Computed values

Crystal; Space group; Case; Functional; Remark; Result
low-density amorphous InGaZnO₄ (4.75 g/cm³); -; "O atom (bonded to 2 In and 1 Ga; 3.40 Å from the defect) at interstitial H (charge -1; as H on metal; nearest metals Ga at 1.5 Å, Ga at 3.6 Å, Ga at 3.6 Å and Zn at 3.9 Å)"; LAK on r2SCAN geometries; "such values missed their lab check; a learned potential made the glass; usually not the lowest form at this charge; the sign means little, as η is near 1"; C_Q (e²qQ/h) of ¹⁷O 3.91 MHz
gas-phase ion-pair formation e⁻ + Ge(vinyl)4 → Ge(vinyl)3⁺ + C2H3⁻ + e⁻; -; -; B2GP-PLYP-D3(BJ)//ωB97X-D3(BJ); not checked against measurements; thermochemical threshold at 0 K 9.12 eV
(2×1)-reconstructed Si₀.₅Ge₀.₅(100) surface with each dimer atom terminated by one hydrogen atom; -; etch step (*GeH)(*Si)2SiH + H2O(g) → (*Si)2SiH(OH) + *GeH2 (H2O breaking the Si-Ge dimer bond), attack on the 2.46 Å bond of Si, initial distances to H, Si, Si and Ge of 1.49, 2.35, 2.36 and 2.46 Å respectively, 1.22 nm² slab cell; r2SCAN+rVV10; "this method missed its lab check on barriers; one random arrangement of the alloy"; "activation energy from the adsorbed state 1.14 eV; transition-state energy relative to the separated reactants 0.93 eV; E_a (reverse) 1.66 eV; overall activation energy (maximum energy increase from any state to any subsequent state) 1.14 eV"
gaseous Ru(Me-amd)2; -; name: bis(N,N'-dimethylacetamidinato)ruthenium; B2GP-PLYP-D3(BJ)//ωB97X-D3(BJ); "not checked against measurements; the double hybrid and the other functionals disagree; spin-contaminated; an electronic state is unsure; more diffuse functions might bind the anion more"; EA_adiab -0.46 eV
β-Si₃N₄(0001) with surface densities of 6.0 nm⁻² for NH₂ and 6.0 nm⁻² for NH; -; band of the antisymmetric deformation of CH3 bonded to N (4 modes per cell) at the reacting site after the step N-H* + SiMe2(NMe2)2 → N-SiMe2(NMe2)* + HNMe2, lateral cell size 1.5 nm²; DFT-PBEsol; "not checked against measurements; the product may have lower forms; rough, from few k-points"; in-plane IR intensity per cell (x + y) 38 km/mol
isolated neutral H–V atom pair; -; lowest state found, impact parameter b = 0, vs. E_cm; scalar-relativistic CCSD(T); not checked against measurements; "r_min at 1 eV 1.131 Å; r_min at 3 eV 1.037 Å; r_min at 10 eV 0.852 Å; r_min at 30 eV 0.639 Å; r_min at 100 eV 0.4356 Å; r_min at 300 eV 0.2805 Å"
gaseous Ta(NtBu)H(NEtMe)2; -; -; PBE0-D3(BJ); -; "electric dipole moment 2.88 D; E_HOMO -6.35 eV; calculated E_LUMO − E_HOMO 6.03 eV; ZPE correction to the electronic energy 928.3 kJ/mol; standard-state entropy at 298 K 623 J/(mol K); harmonic vibrational frequency of the most intense IR band 1349 cm^-1"
CaF₂; Fm3̄m; Na at the Ca position (Na(Ca)), ground-state structure at each charge state q; DFT-r2SCAN; "one charge would lose its carrier to a band; not checked against measurements"; "E(+/0) - E_VBM -0.23 eV; d(E_T − E_V)/dp, +1/0 level -12 meV/GPa; d(E_C − E_T)/dp, +1/0 level 79 meV/GPa"
clean (110)-oriented GaAs surface; -; "Si atom (in Cl3Si; bonded to 3 Cl, and to As of the surface) of reacted SiCl4 (split into Cl3Si (on As) and Cl (on Ga)), surface coverage 0.74 nm⁻²"; HSE06 ΔSCF on r2SCAN+rVV10 geometries; "not checked against measurements; other products may be lower"; Si 2p3/2 BE shift from Si with 4 bonded Cl neighbors in SiCl₄ vapor -2.38 eV
amorphous SiBCN with 8% H (modelled as Si28B24N54C8H10); -; reaction B-C + H2 → B-H + H-C of one molecule with one B-C bond, at one 1.57 Å bond picked as typical, with the attacked B bonded to 2 N and 1 C, and the leaving C to 2 B and 2 Si at angles of 108°, 113° and 114° to the bond, at the transition state; r2SCAN+rVV10; "the glass is a bond-switching model; other bonds change too"; "imaginary frequency (rest of the glass fixed) 1123 cm^-1; r(B_attacked–C_leaving) 1.96 Å; B–H distance (attacked atom to the molecule's attacking atom) 1.29 Å; distance between the attacking H of the molecule and the transferred H 1.05 Å; distance of the transferred hydrogen atom from the leaving carbon atom 1.46 Å"
dried amorphous SiO2, with strained, exposed Si and 1.4 free OH per nm²; -; "reaction O-H* + HfCl4 → O-HfCl3* + HCl at a full inhibitor layer of butanethiol (bound by BuSH → C4H9S* + H*; 0.7 per nm²), 1.45 nm² cell, gas at 10 Pa"; transition-state theory on rev-vdW-DF2//r2SCAN+rVV10; "not checked against measurements; one patch of a glass that a learned potential made; the slab has a lower form; with estimated vibrations"; "lg(r_net / s⁻¹) per site, competing pathways excluded, T = 150 °C 1.6; lg(r_net / s⁻¹) per site, competing pathways excluded, T = 250 °C 1.2; lg(r_net / s⁻¹) per site, competing pathways excluded, T = 350 °C 0.9"
clean α-Al₂O₃(0001) slab; -; "O atom (in C3H9OSi; bonded to C and Si, and to Al of the surface) of reacted SiMe3(OMe) (split into C3H9OSi (on Al and O) and CH3 (on Al)), surface coverage 0.73 nm⁻²"; HSE06 ΔSCF on r2SCAN+rVV10 geometries; "not checked against measurements; other products may be lower"; core-level O 1s binding-energy shift (relative to O bonded to C and Si in gaseous SiMe3(OMe)) 1.02 eV